| formula | symmetry | case | method | remark | effective mass of electrons [m_0] |
|---|---|---|---|---|---|
| Cu2HgSc2S5 | Cm | - | DFT-r2SCAN | - | 0.54 |
| La3CuZrS7 | P63 | (10-10) plane strained biaxially by +2.4%, remaining dimensions unchanged | DFT-HSE06 | - | 0.77 |
| K2PdHg2Cl8 | C2/m | - | DFT-HSE06 | doubtful | 1.45 |
| Hf2ZrGeO8 | Pm | - | DFT-PBEsol | - | 0.66 |